A (1 0 0)-oriented surface of cooperite (PtS) was studied in r2SCAN+rVV10, where its specific surface energy equals 1.33 J/m^2.
Within r2SCAN, the Ba1 O5 Pt1 Y2 (1 0 1) surface (P4/mbm) is found to have a specific surface energy of 1.34 J/m^2.
the L12 NbZn3 (1 1 1) surface was studied in PBE, where its specific surface energy equals 1.85 J/m^2.
Within our DFT code (r2SCAN), Si with 35% Ge, doped with 10^19.4 cm⁻³ Ga, grown at 400 °C (remark: in holes, at the solubility limit) is found to have a log10 of the doping limit in cm⁻³ of 19.60.
Within r2SCAN, the Ca1 Hf1 Pd2 (1 1 0) surface (P4/mmm) is found to have a specific surface energy of 1.12 J/m^2.
Within HSE06, F4 Na1 Tl1 (P4/mmm) is found to have a calculated direct band gap of 4.10 eV.
H6 Ir1 Mg1 Na1 (F-43m) was studied in r2SCAN, where its crystal density equals 5.14 g cm⁻³, its decomposition energy ΔE_d (compound minus competing phases) equals 22 meV per atom and its E_coh per atom equals 3.11 eV/atom.
The (112) surface of YNi2B2C (I4/mmm) (no spin) was studied in r2SCAN, where its WF equals 3.99 eV.
Within PBEsol against the same structure, tiemannite (HgSe) (compare: structure) is found to have a ΔE (PBEsol) with respect to the trial's reported lower-lying structure of -18 meV per atom.
GaSb at +1.5% strain was studied in VASP (mBJ), where its log10 of the direct eeh Auger coefficient equals -28.44 cm⁶/s, its log₁₀ of the direct h-h-e Auger–Meitner coefficient C_p equals -28.24 cm⁶/s and its energy of the lowest X or L valley above the Γ valley equals 0.239 eV.
Within r2SCAN, Mg3Ga8TeO18 (P3) is found to have a crystal density of 5.82 g cm⁻³ and an E_coh per atom of 4.83 eV/atom.
the Cu2 Gd2 In1 (0 0 1) surface (P4/mbm) was studied in RPBE, where its DFT-RPBE adsorption energy E_ads of C equals 2.08 eV.